First-principles data

When the etch step (*Si)GeH2F + H2O(g) → *SiH + GeH2F(OH)(g) (H2O breaking the last Ge-Si back bond) on Si(111), with one H on each top Si atom (1.15 nm² cell) is calculated with r2SCAN+rVV10 (remark: its k-points omit Γ, so the gap may be too wide), the energy of the highest occupied state of the initial slab, referenced to vacuum is -5.24 eV, the pre-reaction lowest unoccupied energy level of the slab with respect to vacuum is -3.81 eV and the E_HOMO of the reacted slab (E_vac = 0, any gas product removed) is -5.05 eV.
When SiO2(101) (α-cristobalite, 4.9 single silanols per nm² as prepared) after adsorption of HF to a coverage of 3.7 per nm² (1.63 nm² supercell) is calculated with r2SCAN+rVV10, the E_v of the slab relative to E_vac is -8.10 eV and the LUMO energy of the slab with respect to the vacuum level is -1.90 eV.